First-principles data

- amorphous HfO2 surface bearing 6.7 OH groups per nm², reaction MoO2Cl2 → MoO2Cl* + Cl* at a full inhibitor layer of acetylacetone (enol) (bound by Hacac + OH* → C5H7O2* + H2O; 3.3 per nm²), less one molecule per cell,, 1.19 nm² cell: HSE06-D3(BJ)//r2SCAN+rVV10 (remark: not checked against measurements; one patch of a glass that a learned potential made) reaction energy (from the separated reactants to the adsorbed products) -1.47 eV
- aqueous [Au(NH3)(OH)], linear, singlet: B3LYP-D4/C-PCM with no outer waters O-H bond length of the most positive H 0.969 Å, zero-point energy 133.8 kJ/mol, coordination number of Au 2
- Al(CH3)2Cl + Si2H6 → Al(SiH3)(CH3)2 + SiH3Cl (silylation, gas phase): transition-state theory with Eckart tunneling on ωB97M-V//ωB97X-D3(BJ) (remark: not checked against measurements) log10 of the reaction probability per collision (100 °C, high-pressure limit) -25.5, log10 of the reaction probability per collision (200 °C, high-pressure limit) -21.2, log10 of the reaction probability per collision (300 °C, high-pressure limit) -18.4, log10 of the reaction probability per collision (400 °C, high-pressure limit) -16.4
- cubic diamond (carbon), hydrogen in an interstitial position, neutral, 1 unpaired electron: DFT (r2SCAN) on-site force constant of H (softest direction) 4.1 eV/Å², on-site force constant of H (intermediate direction) 4.1 eV/Å², on-site force constant of H (stiffest direction) 25.2 eV/Å²
- amorphous SiO2 surface bearing 4.1 OH groups per nm², reaction OH* + FC6H4NH2 → C6H5FN* + H2O, 1.45 nm² cell: ωB97M-V//r2SCAN+rVV10 (remark: r2SCAN+rVV10 missed its lab check on barriers; one patch of a glass that a learned potential made; the slab has a lower form) activation barrier (from the adsorbed state) 1.70 eV, transition-state energy (relative to the separated reactants) 0.55 eV
- formation of dissolved [Mg(SO4)(H2O)5] from [Mg(H2O)6]²⁺ and SO4²⁻ in water with release of H2O, ligand, in any protonation state: sulfate: r2SCAN-D4/SMD//B3LYP-D4 with 12 explicit outer waters (remark: the same calculation in ωB97M-V/SMD missed its lab check; the method's mean absolute error on like measurements is 1.9 log units) log10 of the binding constant at 25 °C 3.2
- dissociative electron attachment to gas-phase CClBrI2 yielding CClI2⁻ + Br: ωB97M-V//ωB97X-D3(BJ) (remark: not checked against measurements) thermochemical threshold energy at 0 K -0.11 eV
- SiO adsorbed on Al-terminated RuAl(100): detailed balance with unit sticking on optB88-vdW//rev-vdW-DF2 (remark: the same calculation in rev-vdW-DF2 missed its lab check on binding energies) log10 of the desorption rate constant in s⁻¹ (200 °C) -9.5, log10 of the desorption rate constant in s⁻¹ (300 °C) -4.9, log10 of the desorption rate constant in s⁻¹ (400 °C) -1.8
- H3O⁺-assisted hydrolysis of Si(OSiH3)(CH3)2–OSiH3 (a cluster mimicking low-k organosilica) at the Si–O bond in water, 3 further explicit waters, etchant at 1 mol/L, associative path: ωB97M-V/SMD//B3LYP-D4 (remark: this method missed its lab check; probably too high, as the hydronium must stay beside the bond) electronic energy of the reactant complex relative to the separated reactants -34.0 kJ/mol, electronic energy of the first transition state relative to the separated reactants (Si-O forms and H transfer) 29.0 kJ/mol, electronic energy of the intermediate relative to the separated reactants (adduct) 19.5 kJ/mol, electronic energy of the second transition state relative to the separated reactants (Si-O breaks) 21.0 kJ/mol, electronic energy of the product complex relative to the separated reactants -14.1 kJ/mol
- elemental silicon, silver substitutional adjacent to hydrogen in an interstitial position, charge +1, spin 1/2, about C1 symmetry: r2SCAN on HSE06 geometries net spin on all the Ag atoms 0.12 electrons, net spin on all the H atoms 0.02 electrons, net spin on all the Si atoms 0.85 electrons
- amorphous WO3 with an OH density of 4.1 nm⁻², as a model of native W oxide, reaction O-H* + MoCl5 → O-MoCl4* + HCl at a full inhibitor layer of (dimethylamino)trimethylsilane (bound by SiMe3(NMe2) + H* → SiC3H9* + C2H7N; 2.7 per nm²), 1.46 nm² cell: optB88-vdW//r2SCAN+rVV10 (remark: not checked against measurements; a product has no bond to the surface, and might desorb; a surface atom is drawn up, over an unknown barrier; may be too low, as electrons probably enter the slab's coarsely sampled conduction band; one patch of a glass that a learned potential made) reaction energy (from the separated reactants to the separated products) -0.29 eV
- Zr single atom on pristine 1T-phase TiS2 monolayer, free-standing, where it lands: r2SCAN+rVV10 (remark: this method missed its lab check) distance from the sheet's mid-plane 2.48 Å
- gaseous GaMe(OEt), name: ethoxo(methyl)gallium: PBE0-D3(BJ)//ωB97X-D3(BJ) (remark: not checked against measurements) vertical ionization energy 7.52 eV, adiabatic ionization energy 6.42 eV, vertical electron affinity 0.94 eV, adiabatic electron affinity 1.38 eV, anion vertical detachment energy 1.65 eV
- a-InGaZnO (In:Ga:Zn = 1:3:6), In atom (neighbours O at 2.07, 2.10, 2.15, 2.19 and 2.31 Å; nearest metal Ga at 3.18 Å; 5.01 Å from the defect) at an O vacancy (charge +1; the missing O was bonded to 1 Ga and 3 Zn; nearest metals Ga at 1.8 Å, Zn at 1.9 Å, Zn at 2.3 Å, Zn at 2.7 Å and Zn at 3.0 Å): LAK on r2SCAN geometries (remark: a learned potential made the glass; this form is never the stable one in HSE06) net s spin on the atom (in its PAW sphere) 0.002 electrons, net p spin on the atom (in its PAW sphere) 0.001 electrons, net d spin on the atom (in its PAW sphere) 0.001 electrons
- gas-phase dissociative ionization e⁻ + SiMe2Cl2 → SiMe2Cl + Cl⁺ + 2 e⁻: B2GP-PLYP-D3(BJ)//ωB97X-D3(BJ) (remark: not checked against measurements) thermochemical threshold energy at 0 K 17.76 eV
- wurtzite-type GaN with yttrium substituted on 16.7% of the cation sites, stress-free, one quasi-random Ga40Y8N48 cell: DFT (LDA) (remark: the same calculation in r2SCAN+rVV10 missed its lab check) optical permittivity perpendicular to c 6.12, optical permittivity along c 6.23